First-principles data

| crystal | method | isotropic shear modulus [GPa] | isotropic Young's modulus [GPa] | isotropic Poisson's ratio | elastic constant C11 [GPa] | elastic constant C12 [GPa] | elastic constant C13 [GPa] |
|---|---|---|---|---|---|---|---|
| titanite-type CaSi2O5 | r²SCAN0 | 82.5 | 216 | 0.312 | 294 | 97.2 | 102 |